Formula & Case & Theory & Remark & Result \\
\hline
aqueous cleavage of the Ge-O bond of GeH(GeH3)2-OH (a cluster model of germanium) by HF with H3O⁺ & 3 further explicit waters, etchant at 1 mol/L, its parts already together, associative path & LC-ωPBE-D3(BJ)/SMD//B3LYP-D4 & this method missed its lab check; no saddle was found, so a constrained structure stands in for it & Gibbs energy of the second transition state relative to the separated reactants (Ge-O breaks, 25 °C) 13.6 kJ/mol \\
the aqueous cleavage of the Si-Si bond of SiH2(OH)-SiF3 (a cluster model of silicon) by water & 3 further explicit waters, in pure water, associative path & PBE0-D3(BJ)/SMD//B3LYP-D4 & this method missed its lab check; in ωB97M-V/SMD it lies below a neighboring minimum, so is no barrier from that side & Gibbs energy of the second transition state relative to the separated reactants (H transfer, 25 °C) 38.4 kJ/mol; Gibbs energy of the third transition state relative to the separated reactants (Si-Si breaks, 25 °C) 52.8 kJ/mol; Gibbs energy of the fourth transition state relative to the separated reactants (2 H transfers, 25 °C) 22.9 kJ/mol \\
aqueous Zr–N bond cleavage by H$_{2}$O$_{2}$ (O–O bond intact) in the ZrF$_{3}$-NHZr(OH)$_{3}$ cluster model of an oxidized zirconium nitride surface & 3 further explicit waters, etchant at 1 mol/L, a path on which the metal first binds the new group & ωB97M-V/SMD//B3LYP-D4 & this method missed its lab check; in ωB97M-V/SMD it lies below a neighboring minimum, so is no barrier from that side; includes the metal's uptake of water; the metal may hold too few waters; forms with a further bridge, which can be much lower, were left out & Gibbs energy of the second transition state relative to the separated reactants (H transfer, 25 °C) -159.1 kJ/mol \\
aqueous Si–N bond cleavage in Si(OH)$_{3}$-N(SiH$_{3}$)$_{2}$ (Si3N4 cluster model) by H2O with the assistance of HF & 3 further explicit waters, etchant at 1 mol/L, associative path & ωB97M-V/C-PCM//B3LYP-D4 & this method missed its lab check; in ωB97M-V/SMD it lies below a neighboring minimum, so is no barrier from that side & Gibbs energy of the second transition state relative to the separated reactants (Si-N breaks and H transfer, 25 °C) 49.0 kJ/mol \\